First-principles data

PtAlO2 in R-3m
functional: DFT-PBEsol
electrical resistivity of a square nanowire 8 nm wide at 300 K: 9.6 uOhm cm

H4IrRa2 in I4/mmm, #139
functional: DFT-PBEsol
electrical resistivity of a square nanowire 8 nm wide at 300 K: 35.4 uOhm cm

Ir2Si2Sr in I4/mmm, #139
functional: DFT-PBEsol
electrical resistivity of a square nanowire 8 nm wide at 300 K: 25.4 uOhm cm

H4RhSr2 in I4/mmm, #139
functional: DFT-PBEsol
electrical resistivity of a square nanowire 8 nm wide at 300 K: 30.9 uOhm cm

Au5Li in P-62m, #189
functional: DFT-PBEsol
electrical resistivity of a square nanowire 8 nm wide at 300 K: 14.6 uOhm cm

B2 TiOs in Pm-3m
functional: DFT-PBEsol
electrical resistivity of a square nanowire 8 nm wide at 300 K: 23.9 uOhm cm

CSeZr2 MAX phase
functional: DFT-PBEsol
electrical resistivity of a square nanowire 8 nm wide at 300 K: 42.7 uOhm cm

Cd2Y in P6/mmm, #191
functional: DFT-PBEsol
electrical resistivity of a square nanowire 8 nm wide at 300 K: 25.7 uOhm cm

CuLiPd2 in P4/mmm, #123
functional: DFT-PBEsol
electrical resistivity of a square nanowire 8 nm wide at 300 K: 21.9 uOhm cm

B1 LaSe
functional: DFT-PBEsol
electrical resistivity of a square nanowire 8 nm wide at 300 K: 29.3 uOhm cm

CaNiSi2Zn in I-4m2, #119
functional: DFT-PBEsol
electrical resistivity of a square nanowire 8 nm wide at 300 K: 24.1 uOhm cm

Ag2Li2Pd in R-3m, #166
functional: DFT-PBEsol
electrical resistivity of a square nanowire 8 nm wide at 300 K: 6.7 uOhm cm

OsTa2W in P4/mmm, #123
functional: DFT-PBEsol
electrical resistivity of a square nanowire 8 nm wide at 300 K: 29.0 uOhm cm

Ni3InPbS2 in R-3m
functional: DFT-PBEsol
electrical resistivity of a square nanowire 8 nm wide at 300 K: 44.9 uOhm cm

Al2Cu2LiY in Cmmm, #65
functional: DFT-PBEsol
electrical resistivity of a square nanowire 8 nm wide at 300 K: 23.2 uOhm cm

Be2CoCu2 in I4/mmm, #139
functional: DFT-PBEsol
electrical resistivity of a square nanowire 8 nm wide at 300 K: 16.5 uOhm cm

AuCaLiSn in F-43m, #216
functional: DFT-PBEsol
electrical resistivity of a square nanowire 8 nm wide at 300 K: 149.4 uOhm cm

PtCuBe3Zn in R3m
functional: DFT-PBEsol
electrical resistivity of a square nanowire 8 nm wide at 300 K: 22.5 uOhm cm

InOSc3 in Pm-3m, #221
functional: DFT-PBEsol
electrical resistivity of a square nanowire 8 nm wide at 300 K: 41.2 uOhm cm

Be5Co2Ni in P4/mmm, #123
functional: DFT-PBEsol
electrical resistivity of a square nanowire 8 nm wide at 300 K: 16.0 uOhm cm

LiPd5P in P4/mmm
functional: DFT-PBEsol
electrical resistivity of a square nanowire 8 nm wide at 300 K: 22.7 uOhm cm

Ca3N in P-3m1
functional: DFT-PBEsol
electrical resistivity of a square nanowire 8 nm wide at 300 K: 18.7 uOhm cm

B2 ScIr in Pm-3m
functional: DFT-PBEsol
electrical resistivity of a square nanowire 8 nm wide at 300 K: 23.7 uOhm cm

Cu4RbS2Te in P4/mmm, #123
functional: DFT-PBEsol
electrical resistivity of a square nanowire 8 nm wide at 300 K: 37.9 uOhm cm